WC run on triclinic HgZn2Cd2STe4 (P1, triclinic), 56% unlike-species pairs, P1 ordering finished: hole mass (harmonic mean over directions) = 0.145 m_e
rev-vdW-DF2 run on hexagonal WMo2Se6 (P-6m2, hexagonal), -1.5% biaxial strain parallel to (0001) (remark: doubtful) finished: hole mass (harmonic mean over directions) = 1.401 m_e
HSE06 run on AgAlO2 (P63/mmc), +4.5% shear strain between [0001] and [11-20] (remark: doubtful: two programs disagree under PBEsol) finished: hole mass (harmonic mean over directions) = 5.439 m_e
non-SCC DFTB+LJ (tight binding) run on triclinic C18H12F4 (P-1, triclinic), +2% axial strain along [010] at fixed cross-section (remark: doubtful) finished: hole mass (harmonic mean over directions) = 3.615 m_e
r²SCAN+D3(BJ)-ATM run on triclinic C10H6Cl2N2S2 (P-1, triclinic), under 1 GPa pressure (remark: doubtful) finished: hole mass (harmonic mean over directions) = 4.744 m_e
r2SCAN run on monoclinic indium disilicate (C2/m, monoclinic), +1.6% axial strain along [001] at fixed cross-section (remark: doubtful) finished: hole mass (harmonic mean over directions) = 2.342 m_e
PBEsol run on Mg3Hg2STe4 (R3m) finished: hole mass (harmonic mean over directions) = 0.149 m_e, shear modulus (Hill average) = 12.92 GPa, Young's modulus (Hill average) = 35.01 GPa, elastic constant C11 = 62.70 GPa, elastic constant C12 = 31.87 GPa
PBEsol run on tetragonal Sr2Ca2Sb2Se (I4/mmm, tetragonal), at the lattice parameters of Sr2Ca2Sb2S finished: hole mass (harmonic mean over directions) = 0.330 m_e
LDA run on tetragonal ordered Ga0.5Al0.5As (P-4m2, tetragonal), strained +5.4% in shear between [100] and [001] finished: hole mass (harmonic mean over directions) = 0.155 m_e, energy relative to the unstrained cell = 11.45 meV/atom, shear stress = 3.050 GPa
r2SCAN run on orthorhombic MgCu2SiS4 (Pmn2_1, orthorhombic), -1% biaxial strain parallel to (001) finished: hole mass (harmonic mean over directions) = 0.914 m_e
PBEsol run on trigonal Mg3Cd3S4Se2 (P3m1, trigonal), +3% (0001) biaxial strain, out-of-plane dimension fixed finished: hole mass (harmonic mean over directions) = 0.462 m_e, energy relative to the unstrained cell = 15.88 meV/atom, mean in-plane stress, positive in tension = 3.383 GPa
PBEsol run on hexagonal yttrium fluoroselenide (P6_3/mmc, hexagonal) finished: hole mass (harmonic mean over directions) = 0.435 m_e
vdW-DF-cx run on KBa2O6I (R-3), +0.8% uniaxial strain along [11-20] (remark: doubtful: the cells may differ in a second way, such as a distortion that only some of them made, so their differences needn't come from the stated change) finished: hole mass (harmonic mean over directions) = 2.241 m_e
PBEsol run on rutile (titanium dioxide) finished: hole mass (harmonic mean over directions) = 2.952 m_e, highest zone-centre vibration of the computed cell = 795.2 cm⁻¹; vs expt.: TiO2 (anatase, I41/amd): hole mass = 0.8 m_e (298 K)
r2SCAN run on tetragonal CsMg4N2As (P4/mmm, tetragonal) (remark: doubtful) finished: hole mass (harmonic mean over directions) = 0.392 m_e
GLLB-SC run on 6H-silicon carbide (P6_3mc, hexagonal), strained +1.8% in shear between [11-20] and [1-100] finished: hole mass (harmonic mean over directions) = 0.717 m_e; vs expt.: unstrained SiC (6H, P63mc): hole mass = 1 m_e (single overall value)